DFT results

Calculations on Sr₂HfSnO₆ (space group C2/m, monoclinic) with GGA-PBE yield a shortest distance from Hf to its first shell of neighbours of 2.081 Å and a longest distance from Hf to its first shell of neighbours of 2.085 Å.